| crystal | symmetry | system | method | remark | net magnetization [Bohr magnetons per atom] |
|---|---|---|---|---|---|
| TiCo4Ni | No. 216 | - | revTPSS | doubtful | 0.94 |
| CoNi2Al | P4/mmm | - | WC | - | 0.44 |
| Fe2Pt3Ni2 | R3m | - | PBEsol | - | 1.10 |
| karelianite (V2O3) | - | under biaxial strain of +1% in the (11-20) plane | r²SCAN | - | 0.80 |